DFT results

compound & space group & method & remark & E_f [eV per atom] \\
\hline
Al3Sb2P & Cmc21 & PBE & doubtful: it includes the strain energy of another functional's geometry & -0.3 \\
RuIr & P4/mmm, no. 123 & PBE & - & 0.0 \\